crystal  system  functional  remark  result
amorphous In-Ga-Zn oxide (In:Ga:Zn = 4:1:1)  O atom (neighbours In at 2.17 Å (which has 6 O), In at 2.19 Å (6 O), In at 2.35 Å (6 O), In at 2.40 Å (5 O); 3.86 Å from the defect) at an O vacancy (charge 0; the missing O was bonded to 4 In; nearest metals In at 1.8 Å, In at 2.0 Å, In at 2.4 Å, In at 2.7 Å and In at 3.6 Å), 1 eV broadening, energy scale calibrated to ZnO's measured peak  r²SCAN with a full core hole  such values missed their lab check; a learned potential made the glass; it may ionize in a larger cell  O K-edge absorption onset at a cross section of 0.25 Mb 531.23 eV; center of mass of the O K-edge XAS spectrum between 528 and 548 eV 537.50 eV; 1st peak energy in O K-XANES (of 2 peaks) 533.2 eV; E_peak (O K-edge XAS, 2nd of 2 peaks) 536.9 eV
H interstitial in an amorphous In-Si mixed oxide (In:Si = 5:1 by moles of metal)  sample-averaged, Fermi level at the conduction band minimum (n-type limit), ½H₂ reference  r²SCAN  a learned potential made the glass; the activation energy is too high, to judge by measurements on In-Ga-Zn oxides  ΔE_f(min) + ΔE_m(long-range) for charge state +1 -0.08 eV